Computed values

[r2SCAN with spin–orbit coupling] ZrCa2Si4O12 (P21/m, no. 11), free holes: Seebeck coefficient (1e+18 cm⁻³ doping, 600 K) = 764 μV K⁻¹, Seebeck coefficient (1e+19 cm⁻³ doping, 600 K) = 565 μV K⁻¹, Seebeck coefficient (1e+20 cm⁻³ doping, 600 K) = 367 μV K⁻¹, Seebeck coefficient (1e+21 cm⁻³ doping, 600 K) = 173 μV K⁻¹